formula, case, method, remark, result
unsupported (010) nanosheet comprising 6 cationic layers of orthorhombic Pca21-HfO2, "polar axis c, with 1 × (O added as a peroxide) on each face per 26 Å² cell", r2SCAN+rVV10, not checked against measurements, "mean cation Bader charge in cation layer 1 (counted from the surface, mean of both faces) 2.62 e; mean cation Bader charge in cation layer 2 (counted from the surface, mean of both faces) 2.65 e; mean cation Bader charge in cation layer 3 (counted from the surface, mean of both faces) 2.66 e"
"m-ZrO2 (001) slab in vacuum (P21/c, 6 cation layers)", with 2 NH3 taken up on each face per 27 Å² cell, r2SCAN+rVV10, not checked against measurements, "mean cation Bader charge in cation layer 1 (counted from the surface, mean of both faces) 2.63 e; mean cation Bader charge in cation layer 2 (counted from the surface, mean of both faces) 2.67 e; mean cation Bader charge in cation layer 3 (counted from the surface, mean of both faces) 2.67 e"
"m-Hf0.5Zr0.5O2 (100) slab in vacuum (P21/c, 8 cation layers)", "Hf and Zr in alternate planes, bare", r2SCAN+rVV10, not checked against measurements, "mean cation Bader charge in cation layer 1 (counted from the surface, mean of both faces) 2.57 e; mean cation Bader charge in cation layer 2 (counted from the surface, mean of both faces) 2.65 e; mean cation Bader charge in cation layer 3 (counted from the surface, mean of both faces) 2.66 e; mean cation Bader charge in cation layer 4 (counted from the surface, mean of both faces) 2.66 e"